A thin film exposing the (100) face of Pt3Ni (about 8 Å thick, with W for the outermost Ni) was studied in DFT (r2SCAN) (remark: doubtful: a missing or small moment may come from starting with too little spin, or none), where its electron work function equals 5.5 eV.